Calculated properties

With PBEsol, we obtain for the (010) face of In2Mg5Sr (space group Immm) (8.7 Å film) a surface energy of 0.68 J/m2.